Calculated properties

Y2SiSe (I4_1/amd, no. 141), (110)-oriented surface, slab thickness = 8.1 Å by HISS → work function φ 3.79 eV
La3Ag3In (P-1, no. 2), (010)-oriented surface, slab thickness = 11.2 Å by DFT-PBEsol → work function φ 2.91 eV
Ag4Sn2Se5 (R-3m), (10-11) surface, 7.2 Å film by r²SCAN+D3(BJ)-ATM → work function φ 5.28 eV
Sc4Au3Ge (R-3m), (10-10) surface, 5.5 Å film by r²SCAN+SOC → work function φ 3.58 eV
KTl (P6_3/mmc, no. 194), (11-20)-oriented surface, slab thickness = 10.7 Å by r²SCAN+SOC → work function φ 2.53 eV
Ir4Co (I4/m, no. 87), (110)-oriented surface, slab thickness = 4.2 Å by DFT-PBEsol → work function φ 5.24 eV
Sc4ZrZn (P4/mmm, no. 123), (110)-oriented surface, slab thickness = 9.1 Å by DFT-PBEsol → work function φ 3.23 eV
Pd2Sn3 (P6_3/mmc, no. 194), (0001)-oriented surface, slab thickness = 13.0 Å by HISS → work function φ 4.03 eV
Y4Al2O (I4/mmm, no. 139), (100)-oriented surface, slab thickness = 6.8 Å by DFT-r2SCAN → work function φ 2.91 eV
ZrTaCSn (P-3m1), (11-20) surface, 8.2 Å film by DFT-r2SCAN → work function φ 3.76 eV
Sn3Ge4C (P3m1, no. 156), (11-20)-oriented surface, slab thickness = 8.1 Å by HISS → work function φ 4.76 eV
TaW2S4Se2, 2D slab by DFT-HSE06 (remark: doubtful) → work function φ 5.51 eV
NbW2Mo3 (Cmmm, no. 65), (010)-oriented surface, slab thickness = 14.2 Å by HISS → work function φ 3.70 eV
Sr2Pd4As3 (I-4m2, no. 119), (100)-oriented surface, slab thickness = 8.5 Å by r²SCAN+D3(BJ)-ATM → work function φ 3.89 eV
IrB (Pnma, no. 62), (010)-oriented surface, slab thickness = 7.6 Å by DFT-PBEsol → work function φ 5.09 eV
rocksalt PuTe, (110)-oriented surface, slab thickness = 10.9 Å by PBEsol+SOC → work function φ 3.08 eV
K2NiF4-type K2CoF4 (I4/mmm, no. 139), (001)-oriented surface, slab thickness = 13.0 Å by DFT (LDA) → work function φ 2.80 eV
Ba2PdGa2 (C2/m, no. 12), (010)-oriented surface, slab thickness = 8.6 Å by DFT-PBEsol → work function φ 2.73 eV
SnTe2 (R-3m), sheet, 1 layer by SCAN+rVV10 → work function φ 4.97 eV
LiSnS2 (R-3m), (10-10) surface, 5.4 Å film by DFT-PBEsol (remark: doubtful) → work function φ 4.84 eV
Ta2PtPd4 (C2/m), (001) surface, 12.6 Å film by DFT-r2SCAN → work function φ 4.64 eV
La3AlO (Cmcm, no. 63), (100)-oriented surface, slab thickness = 7.6 Å by MS-PBEl → work function φ 2.02 eV
Ta4Ir (I4/m, no. 87), (110)-oriented surface, slab thickness = 10.1 Å by DFT-PBEsol → work function φ 4.09 eV
La3Si2C2 (I4/mmm, no. 139), (100)-oriented surface, slab thickness = 7.6 Å by DFT-HSE06 → work function φ 3.03 eV
TiCoGeSi (Pmn21), (100) surface, 7.6 Å film by r²SCAN+rVV10 → work function φ 4.60 eV
YScAu2Ge2 (P3m1, no. 156), (11-20)-oriented surface, slab thickness = 8.7 Å by rev-vdW-DF2 (remark: doubtful) → work function φ 4.21 eV
TaW2SnS8, 2D slab by DFT-r2SCAN → work function φ 5.93 eV
ZrIn3, (100) film, about 11 Å thick, with Al for the outermost In by DFT-PBEsol → work function φ 4.16 eV
MoNiAu2 (P4mm), (110) surface, 7.8 Å film by DFT-r2SCAN → work function φ 4.76 eV
MnFeAl2, slab cut parallel to the (110) plane, ≈8 Å thick, Al → Ti substitution at the outermost Al sites by DFT-PBEsol → work function φ 4.87 eV
NiAgCu2 (R3m, no. 160), (11-20)-oriented surface, slab thickness = 7.9 Å by HISS (remark: doubtful) → work function φ 4.16 eV
rocksalt ScAs, (001)-oriented surface, slab thickness = 10.8 Å by DFT-PBEsol → work function φ 4.35 eV